otherwise H-covered Si(001)-2×1 with rebonded SB steps, reaction BH2* + H* → BH* + H2(g) (elimination from an adsorbed fragment; the group's H leaves with the other site's H) at two neighbouring rebonded atoms at a step's foot (Si-BH2 and Si-H), 4.73 nm² cell by RPBE//r²SCAN+rVV10 (remark: not checked against measurements; a state with two lone dangling bonds may have a lower, spin-polarized form; other bonds change too; the initial surface has a lower form; the path's product lies well above the lowest; the surface rearranged as it relaxed) -> reaction energy with products at infinite separation 1.59 eV
wurtzite GaN (space group P63mc), Mo on Ga's site, in its lowest form at each charge by HSE06 (remark: not checked against measurements) -> (2+/+) charge transition level above the VBM 1.25 eV, pressure coefficient of the (+2/+1) charge transition level with respect to the valence band edge -5 meV/GPa, rate of change with pressure of E_C − E_T for the (+2/+1) level 43 meV/GPa
MoO2Br2/CH3OH thermal ALD process for Mo on Mo(321), doses: 10 Pa for 2 s then 100 Pa for 10 s, with 5 s purges by a mean-field microkinetic model on rev-vdW-DF2 (worse than guessing on published processes) (remark: this model missed its lab check; every site acts as a step edge in the model; saturation is unsure, as dense layers rebuild the surface; no growth of Mo, with solid MoO2 favoured; that may be false, as this functional puts deposition too far uphill; not yet steady) -> net per-cycle Mo growth at 200 °C 0.0073 atoms/nm²
gas-phase dissociative ionization e⁻ + AlHMeCl → AlHMe + Cl⁺ + 2 e⁻ by r²SCAN-D4//ωB97X-D3(BJ) (remark: not checked against measurements) -> reaction threshold energy from thermochemistry at 0 K 18.16 eV
bare Ir(111) slab, reaction Ru(tmm)(CO)3 → C7H5O3Ru* + H* (by C-H scission; Ru(tmm)(CO)3 = tricarbonyl(trimethylenemethane)ruthenium), A = 1.02 nm² per cell by rev-vdW-DF2//r²SCAN+rVV10 (remark: r2SCAN+rVV10 missed its lab check on barriers; the adsorbed molecule has a nearly broken bond) -> energy barrier with respect to the adsorbed state 0.70 eV
reaction Rh(EtCp)(chd)* + O* → Rh(chd)* + cyclo[C(CH2CH3)(O)CHCHCHCH]* on Rh(111), chd: 1,3-cyclohexadiene by r²SCAN+rVV10//rev-vdW-DF2 (remark: this method puts whole depositions too far uphill; the slab's lower magnetic state isn't used) -> Δ_rE for separately adsorbed species -1.04 eV
organosilica glass (SiCOH) with Si:CH3 = 3:2 (model composition Si27C18O45H54), reaction Si-CH3 + CH3OH → Si-OCH3 + CH4 of one molecule with one Si-CH3 bond, representative scissile bond of 1.85 Å, attacked Si center bearing 3 O and 1 C, departing C bearing 3 H and 1 Si, angled 111°, 111° and 111° from that bond by rev-vdW-DF2 on r²SCAN+rVV10 geometries (remark: barely checked against measurements; the glass is a bond-switching model; probably about 0.2 eV too low, to judge by coupled cluster on molecules) -> energy of the transition state with respect to the separated reactants (free molecule and glass) 1.78 eV, activation energy relative to the molecule's lowest-energy state next to the bond 2.12 eV
gas-phase dissociative ionization e⁻ + Ta(OMe)2 → Ta(OMe) + OCH3⁺ (rearranged) + 2 e⁻ by B2GP-PLYP-D3(BJ)//ωB97X-D3(BJ) (remark: not checked against measurements; a ground state's spin is unsure; spin-contaminated) -> reaction threshold energy from thermochemistry at 0 K 12.84 eV